First-principles data

Cd<sub>3</sub>Hg<sub>3</sub>Se<sub>5</sub>Te (space group P3m1), -1% biaxial strain parallel to (10-10) by r²SCAN (remark: without LO-TO splitting) => top zone-centre optical mode 190 1/cm
TaZrC (space group P3m1), fixed HfZrC cell by HSE (remark: without LO-TO splitting) => top zone-centre optical mode 561 1/cm
La<sub>3</sub>GaO (space group Pm-3m) by GGA-PBEsol (remark: without LO-TO splitting) => top zone-centre optical mode 384 1/cm
Zn<sub>3</sub>S<sub>2</sub>Se (space group P3m1), +1.5% biaxial strain parallel to (0001) by GGA-PBEsol (remark: without LO-TO splitting) => top zone-centre optical mode 327 1/cm
CrB (space group Pnma) by GGA-PBEsol (remark: without LO-TO splitting) => top zone-centre optical mode 835 1/cm
RbMgN<sub>3</sub>O<sub>6</sub> (space group R3) by r²SCAN (remark: without LO-TO splitting) => top zone-centre optical mode 1415 1/cm
AuAg2 (space group Immm) by GGA-PBEsol (remark: without LO-TO splitting) => top zone-centre optical mode 150 1/cm
PdAuZn (space group I4mm) by LDA (remark: without LO-TO splitting) => top zone-centre optical mode 215 1/cm
Sr<sub>4</sub>PbS<sub>5</sub> (space group I4/m) by MACE-MPA-0 (machine-learned potential) (remark: without LO-TO splitting) => top zone-centre optical mode 207 1/cm
SrMgZnGa<sub>2</sub> (space group I-4m2), +1.5% equibiaxial strain in (110), other strain components zero by r²SCAN (remark: without LO-TO splitting) => top zone-centre optical mode 237 1/cm
ScZn<sub>2</sub> (space group P6/mmm), -3% biaxial strain parallel to (0001) by LDA (remark: without LO-TO splitting) => top zone-centre optical mode 266 1/cm
ordered SnS<sub>0.25</sub>Te<sub>0.75</sub> (space group R-3m), [11-20] axis strained uniaxially by +2% by N12 (remark: without LO-TO splitting) => top zone-centre optical mode 176 1/cm
Mg<sub>2</sub>ScPd<sub>2</sub> (space group C2/m), [001] axis strained uniaxially by +0.8% by r²SCAN (remark: without LO-TO splitting) => top zone-centre optical mode 280 1/cm
ZrRhCoAl (space group F-43m) by HISS (remark: not the ground state; without LO-TO splitting) => top zone-centre optical mode 281 1/cm
AuBSe2 (space group I-42d) by r²SCAN (remark: without LO-TO splitting) => top zone-centre optical mode 554 1/cm
D019 Ti3Ga (space group P63/mmc) by MACE-MPA-0 (machine-learned potential) (remark: without LO-TO splitting) => top zone-centre optical mode 223 1/cm